Y6AgGe2 (P-62m) / r2SCAN meta-GGA / mean atoms-in-molecules (AIM) basin volume for Y 20.4 Å^3 / mean atoms-in-molecules (AIM) basin volume for Ag 39.3 Å^3 / mean atoms-in-molecules (AIM) basin volume for Ge 38.2 Å^3
PdPt14Ge (Cmmm) / r2SCAN meta-GGA / mean atoms-in-molecules (AIM) basin volume for Pd 13.9 Å^3 / mean atoms-in-molecules (AIM) basin volume for Pt 15.8 Å^3 / mean atoms-in-molecules (AIM) basin volume for Ge 12.2 Å^3
MnCoNiSb (F-43m) / r2SCAN meta-GGA / mean atoms-in-molecules (AIM) basin volume for Mn 11.2 Å^3 / mean atoms-in-molecules (AIM) basin volume for Co 12.7 Å^3 / mean atoms-in-molecules (AIM) basin volume for Ni 12.8 Å^3 / mean atoms-in-molecules (AIM) basin volume for Sb 18.9 Å^3
SrInBi4 (Cmcm) / r2SCAN+rVV10 / mean atoms-in-molecules (AIM) basin volume for Sr 21.5 Å^3 / mean atoms-in-molecules (AIM) basin volume for In 29.8 Å^3 / mean atoms-in-molecules (AIM) basin volume for Bi 36.6 Å^3
hafnium indium carbide MAX phase / r2SCAN meta-GGA / mean atoms-in-molecules (AIM) basin volume for Hf 14.2 Å^3 / mean atoms-in-molecules (AIM) basin volume for In 27.6 Å^3 / mean atoms-in-molecules (AIM) basin volume for C 14.2 Å^3
Ni4Rh2Pt3 (C2/m) / r2SCAN meta-GGA / mean atoms-in-molecules (AIM) basin volume for Ni 10.4 Å^3 / mean atoms-in-molecules (AIM) basin volume for Rh 13.7 Å^3 / mean atoms-in-molecules (AIM) basin volume for Pt 16.4 Å^3
WFe2Ir (P4/mmm) / r2SCAN meta-GGA / mean atoms-in-molecules (AIM) basin volume for W 14.0 Å^3 / mean atoms-in-molecules (AIM) basin volume for Fe 10.4 Å^3 / mean atoms-in-molecules (AIM) basin volume for Ir 17.9 Å^3
Rb4HgAs2 (R-3m) / r2SCAN+rVV10 / mean atoms-in-molecules (AIM) basin volume for Rb 33.9 Å^3 / mean atoms-in-molecules (AIM) basin volume for Hg 41.7 Å^3 / mean atoms-in-molecules (AIM) basin volume for As 52.0 Å^3
AgCu2TeSe4 (I-42m) / r2SCAN+rVV10 / mean atoms-in-molecules (AIM) basin volume for Ag 23.0 Å^3 / mean atoms-in-molecules (AIM) basin volume for Cu 14.9 Å^3 / mean atoms-in-molecules (AIM) basin volume for Te 29.0 Å^3 / mean atoms-in-molecules (AIM) basin volume for Se 28.1 Å^3
La2Ni4Al5 (Fmmm) / r2SCAN meta-GGA / mean atoms-in-molecules (AIM) basin volume for La 21.9 Å^3 / mean atoms-in-molecules (AIM) basin volume for Ni 22.5 Å^3 / mean atoms-in-molecules (AIM) basin volume for Al 11.7 Å^3
RbVWO6 (P312) / r2SCAN meta-GGA / mean atoms-in-molecules (AIM) basin volume for Rb 27.1 Å^3 / mean atoms-in-molecules (AIM) basin volume for V 6.3 Å^3 / mean atoms-in-molecules (AIM) basin volume for W 8.9 Å^3 / mean atoms-in-molecules (AIM) basin volume for O 15.5 Å^3
Ba8As5 (C2/m) / r2SCAN+rVV10 / mean atoms-in-molecules (AIM) basin volume for Ba 40.4 Å^3 / mean atoms-in-molecules (AIM) basin volume for As 56.1 Å^3
HfZn2Al3 (Cmmm) / r2SCAN meta-GGA / mean atoms-in-molecules (AIM) basin volume for Hf 16.5 Å^3 / mean atoms-in-molecules (AIM) basin volume for Zn 16.7 Å^3 / mean atoms-in-molecules (AIM) basin volume for Al 15.4 Å^3
Hf2Zr3Al (Pmc21) / r2SCAN meta-GGA / mean atoms-in-molecules (AIM) basin volume for Hf 23.9 Å^3 / mean atoms-in-molecules (AIM) basin volume for Zr 20.0 Å^3 / mean atoms-in-molecules (AIM) basin volume for Al 22.9 Å^3
SrSc4Zn5 (P4/mmm) / r2SCAN meta-GGA / mean atoms-in-molecules (AIM) basin volume for Sr 20.2 Å^3 / mean atoms-in-molecules (AIM) basin volume for Sc 12.6 Å^3 / mean atoms-in-molecules (AIM) basin volume for Zn 26.2 Å^3
Rb2MnSnO4 (I-4) / r2SCAN+U / mean atoms-in-molecules (AIM) basin volume for Rb 25.1 Å^3 / mean atoms-in-molecules (AIM) basin volume for Mn 13.0 Å^3 / mean atoms-in-molecules (AIM) basin volume for Sn 13.9 Å^3 / mean atoms-in-molecules (AIM) basin volume for O 18.0 Å^3
Y4Ge5Si2 (P2/m) / r2SCAN meta-GGA / mean atoms-in-molecules (AIM) basin volume for Y 16.1 Å^3 / mean atoms-in-molecules (AIM) basin volume for Ge 24.4 Å^3 / mean atoms-in-molecules (AIM) basin volume for Si 21.6 Å^3
MnGaNbO6 (P42nm) / r2SCAN+U / mean atoms-in-molecules (AIM) basin volume for Mn 6.7 Å^3 / mean atoms-in-molecules (AIM) basin volume for Ga 6.9 Å^3 / mean atoms-in-molecules (AIM) basin volume for Nb 8.8 Å^3 / mean atoms-in-molecules (AIM) basin volume for O 11.7 Å^3
C12H8Cu3N14O6 (P-1) / r2SCAN+rVV10 / mean atoms-in-molecules (AIM) basin volume for Cu 9.9 Å^3 / mean atoms-in-molecules (AIM) basin volume for C 9.7 Å^3 / mean atoms-in-molecules (AIM) basin volume for O 15.1 Å^3 / mean atoms-in-molecules (AIM) basin volume for N 13.0 Å^3 / mean atoms-in-molecules (AIM) basin volume for H 6.0 Å^3
TbNi5Ge3 (Pnma) / r2SCAN meta-GGA / mean atoms-in-molecules (AIM) basin volume for Tb 15.7 Å^3 / mean atoms-in-molecules (AIM) basin volume for Ni 12.5 Å^3 / mean atoms-in-molecules (AIM) basin volume for Ge 15.1 Å^3
Ce2CuMnS5 (Cmc21) / r2SCAN meta-GGA / mean atoms-in-molecules (AIM) basin volume for Ce 19.0 Å^3 / mean atoms-in-molecules (AIM) basin volume for Cu 12.3 Å^3 / mean atoms-in-molecules (AIM) basin volume for Mn 11.0 Å^3 / mean atoms-in-molecules (AIM) basin volume for S 23.6 Å^3
Ba2CuO2Cl (R-3m) / r2SCAN meta-GGA / mean atoms-in-molecules (AIM) basin volume for Ba 27.4 Å^3 / mean atoms-in-molecules (AIM) basin volume for Cu 25.5 Å^3 / mean atoms-in-molecules (AIM) basin volume for O 17.7 Å^3 / mean atoms-in-molecules (AIM) basin volume for Cl 34.6 Å^3
Ag2HgCdF8 (F222) / r2SCAN meta-GGA / mean atoms-in-molecules (AIM) basin volume for Ag 15.0 Å^3 / mean atoms-in-molecules (AIM) basin volume for Hg 17.1 Å^3 / mean atoms-in-molecules (AIM) basin volume for Cd 13.8 Å^3 / mean atoms-in-molecules (AIM) basin volume for F 12.9 Å^3
C7H12AgBrN2O7S (P-1) / r2SCAN+rVV10 / mean atoms-in-molecules (AIM) basin volume for Ag 25.3 Å^3 / mean atoms-in-molecules (AIM) basin volume for C 8.9 Å^3 / mean atoms-in-molecules (AIM) basin volume for O 16.8 Å^3 / mean atoms-in-molecules (AIM) basin volume for N 15.9 Å^3 / mean atoms-in-molecules (AIM) basin volume for H 3.2 Å^3 / mean atoms-in-molecules (AIM) basin volume for S 5.0 Å^3